DFT results

When V_P⁰ (site 6 of 7) in Ga₄B₃P₇ (Cm) (supercell size: 42 atoms) is calculated with DFT (LDA) (remark: doubtful: the moment doesn't fit the electron count, so bands are partly filled on this k-mesh), the net spin magnetization integrated over the cell is 0.849 μ_B and the largest local magnetic moment (spin contribution) is 0.095 μ_B.
When Mg₂PdSn₂ (I4₁/amd) is calculated with DFT (PBEsol), the average DOS within approximately ±0.2 eV of the Fermi level is 0.248 states/eV per atom.
When Inᵢ⁰ in InGa₃Al₄N₈ (P1) (supercell size: 32 atoms) is calculated with DFT (r2SCAN) (remark: doubtful: the result may have an error that comes from the set-up or the analysis), the largest displacement magnitude among host-lattice atoms is 3.968 Å.
When MgCd₃Te₄ (Pm3̄m) is calculated with DFT (r2SCAN), the optical reflectance for 589 nm light is 35.92 %, the refractive index at a wavelength of 589 nm is 3.912, the extinction coefficient κ (λ = 589 nm) is 0.538, the refractive index at a wavelength of 193 nm is 1.639 and the extinction coefficient κ (λ = 193 nm) is 1.857.
We ran optPBE-vdW on Br_O (site 5 of 5) in BaIrO₃ (C2/c) (1 of 18 replaced) (remark: doubtful: it includes the strain energy of another functional's geometry) and found that its substitution energy is 2.69 eV.
When S_O (site 1 of 4) in Sr₂GeO₄ (P2₁/c) (1 of 16 replaced) is calculated with r²SCAN+rVV10, the substitution energy is 2.72 eV.
When Caᵢ⁰ in Ca₃YIn₁₂ (P4/mmm) (supercell size: 32 atoms) is calculated with DFT (r2SCAN), the largest displacement magnitude among host-lattice atoms is 2.639 Å.
We ran DFT (r2SCAN) on Sc6Al2N (Fm-3m) and found that its νH is 0.224, its longitudinal acoustic velocity (polycrystalline average) is 7.001 km/s, its speed of sound (shear waves, polycrystal) is 4.177 km/s and its elastic Debye temperature θD is 512.6 K.
When the (110) surface of Sc5MnCu4 (P4/mmm) (9.0 Å film) is calculated with MACE-MPA-0 (machine-learned potential), the surface energy per unit area is 1.13 J/m^2.
When V_Ba⁰ (8-fold site) in Ba₃CrO₅ (I4/mcm) (supercell size: 36 atoms) is calculated with DFT (PBEsol) (remark: doubtful), the calculated widest gap in the density of states around EF is 0.649 eV.
We ran hybrid DFT (HSE06) on Mn_In (site 1 of 2) in bixbyite In₂O₃ (Ia3̄) (1 of 16 replaced) (remark: doubtful: it includes the strain energy of another functional's geometry) and found that its substitution energy is -0.11 eV.
We ran DFT (r2SCAN) on a neutral Ni-on-Zr antisite in Zr4NiGa (I422) (24-atom cell) and found that its average DOS within approximately ±0.4 eV of the Fermi level is 1.035 states/eV per atom.
We ran N12 on V_Al⁰ (site 2 of 3) in GaAl₃PSb₃ (R3m) (32-atom cell, chemical potentials of the pure elements) (remark: doubtful: it includes the strain energy of another functional's geometry) and found that its E_form is 2.19 eV.
When As_Si in reidite (ZrSiO₄) (I4₁/a) (1 of 4 replaced) is calculated with DFT (PBEsol), the substitution energy is 6.25 eV.
We ran DFT (r2SCAN) on Ca3Bi3As2PSeS2 (P1) and found that its CBM effective mass is 0.72 mₑ.
We ran HISS+SOC on Ta₄NbC₄ (I4/m) and found that its average DOS within approximately ±0.2 eV of the Fermi level is 0.277 states/eV per atom.
When D019 Fe₃Ge (101̄1) (15.1 Å thick layer) is calculated with WC, the average DOS within approximately ±0.2 eV of the Fermi level is 0.882 states/eV per atom, the spin polarization near EF is -15.22 % and the largest local magnetic moment (spin contribution) is 2.343 μ_B.
We ran DFT (r2SCAN) on NiAl₂ (100) (I4/mmm) (10.0 Å thick layer) and found that its average DOS within approximately ±0.2 eV of the Fermi level is 0.524 states/eV per atom.
We ran DFT (PBEsol) on a (010) film of Ti5In (about 12 Å thick, with Nb for the outermost Ti) and found that its average DOS within approximately ±0.2 eV of the Fermi level is 1.447 states/eV per atom.
We ran hybrid DFT (HSE06) on Cs2Rb2AgAu3S2Se2 (P1) (remark: doubtful: the cells may differ in a second way, such as a distortion that only some of them made, so their differences needn't come from the stated change) and found that its E_mix (ref. CsRbAg₂SSe and CsRbAu₂SSe, both Amm2) is -5.774 meV per atom.
We ran MS0 on ScInGaAlO₆ (R3) (remark: doubtful) and found that its hole conductivity effective mass (directional harmonic mean) is 2.106 mₑ.
We ran SOGGA on TiAu₄ (101) (I4/m) (10.1 Å thick layer) and found that its work function φ is 5.06 eV.
We ran PET-OMat-S (machine-learned potential) on Rb2LiDyBr6 (P4/mmm) and found that its second-order elastic constant C44 is 7.74 GPa, its νH is 0.288, its longitudinal acoustic velocity (polycrystalline average) is 2.599 km/s, its speed of sound (shear waves, polycrystal) is 1.419 km/s and its elastic Debye temperature θD is 144.3 K.
We ran PBEsol+DMFT on Ni substituting for Fe in FeCoAs (P-62m) (1 in 9) and found that its largest screened d-shell local moment in the paramagnetic phase is 1.678 μ_B and its maximum short-time (τ = 0) d-shell moment is 2.237 μ_B.
When a neutral H interstitial in MgZn2WO6 (R3) (40-atom cell) is calculated with DFT (r2SCAN), the largest displacement magnitude among host-lattice atoms is 1.332 Å.
We ran optB88-vdW on the (10-10) surface of Ta3V3Rh2 (R32) (8.0 Å film) and found that its work function φ is 3.85 eV.
When Ti₆Ga₂O (111) (Fm3̄m) (18.5 Å thick layer) is calculated with optB86b-vdW, the work function φ is 4.40 eV.
We ran hybrid DFT (HSE06) on Ir substituting for Ga (site 1 of 2) in GaSe (P-6m2) (1 in 16) and found that its calculated ε(lowest unoccupied) − ε(highest occupied) is 0.000 eV.
We ran TASK on the (010) surface of SnSiGe2 (Imm2) (13.6 Å film, hydrogen-capped) and found that its IP is 4.18 eV.
We ran hybrid DFT (HSE06) on the (100) surface of BaSr2RhO5 (Immm) (7.6 Å film) and found that its CBM depth below vacuum is 2.58 eV.
When a (100) film of InGaN2 (about 8 Å thick ({11-20} on the underlying hexagonal axes), with Sc for the outermost In) is calculated with HISS, the IP is 5.43 eV.
When trirutile-type NiTa₂O₆ (100) (7.1 Å thick layer) is calculated with HSE12s, the calculated energy gap is 4.43 eV.